CdCoSnSe4 [I-4, #82] by hybrid DFT (HSE06) (remark: not the ground state) => formation energy per atom -0.60 eV atom⁻¹
Lu2SSeH2 [P-3m1, #164] by DFT (PBEsol) => formation energy per atom -1.46 eV atom⁻¹
Mg3Hf2ZrIr3Al3 [Imm2, #44] by r2SCAN+D3(BJ)-ATM => formation energy per atom -0.73 eV atom⁻¹
Mg3CdS4 [Cmmm, #65] by PBEsol+D3(BJ) => formation energy per atom -1.50 eV atom⁻¹
LaBi2O4I [P4/mmm] by SCAN => formation energy per atom -2.08 eV atom⁻¹
NaCaMgInBr6 [R3, #146] by DFT (PBEsol) => formation energy per atom -1.59 eV atom⁻¹
Ge4SSe2Te [R3m, #160] by DFT-LDA (remark: doubtful: it includes the strain energy of another functional's geometry) => formation energy per atom -0.18 eV atom⁻¹
Co2Cu5Ni [P2/m, #10] by hybrid DFT (HSE06) (remark: doubtful: the cell isn't fully relaxed) => formation energy per atom 0.00 eV atom⁻¹
Ge3Si5 [P-43m, #215] by hybrid DFT (HSE06) (remark: doubtful: it includes the strain energy of another functional's geometry) => formation energy per atom 0.01 eV atom⁻¹
LiTi2C [R3m] by RPA@r2SCAN => formation energy per atom -0.34 eV atom⁻¹
SrCoRuGe2 [I-4m2, #119] by DFT (r2SCAN) => formation energy per atom -0.45 eV atom⁻¹
GaAlB2Sb4 [Amm2, #38] by OFR2 => formation energy per atom 0.20 eV atom⁻¹
In4AlPSb4 [R3m, #160] by PET-OMat-S (machine-learned potential) => formation energy per atom -0.11 eV atom⁻¹
AlN [P42/mnm] by hybrid DFT (HSE06) (remark: doubtful: it includes the strain energy of another functional's geometry) => formation energy per atom -1.53 eV atom⁻¹ [observed: AlN (hexagonal, P63mc): formation enthalpy -318 kJ/mol (298 K)]
CdGePAs [R3m] by DFT (r2SCAN) => formation energy per atom -0.06 eV atom⁻¹
MgCdZn2O4 [R3m, #160] by DFT (r2SCAN) => formation energy per atom -1.78 eV atom⁻¹
YFe2Ga2C [P4/mmm] by SOGGA => formation energy per atom -0.43 eV atom⁻¹
InB3As2SbP [Pm] by DFT (PBEsol) => formation energy per atom 0.30 eV atom⁻¹
Au5Pb [R32] by hybrid DFT (HSE06) => formation energy per atom 0.02 eV atom⁻¹
Zn5Tl2S8 [I-4m2, #119] by DFT-LDA (remark: doubtful: it includes the strain energy of another functional's geometry) => formation energy per atom -0.67 eV atom⁻¹
YPt2NiB [P4/mmm, #123] by DFT (PBEsol) => formation energy per atom -0.65 eV atom⁻¹
HfZrCSi [Pmn21, #31] by PET-MAD-S 1.6 (machine-learned potential) => formation energy per atom -0.59 eV atom⁻¹
BaAgSn [P-6m2] by AM05 (remark: doubtful: it includes the strain energy of another functional's geometry) => formation energy per atom -0.47 eV atom⁻¹
InCuSnS3 [P21/m, #11] by hybrid DFT (HSE06) => formation energy per atom -0.44 eV atom⁻¹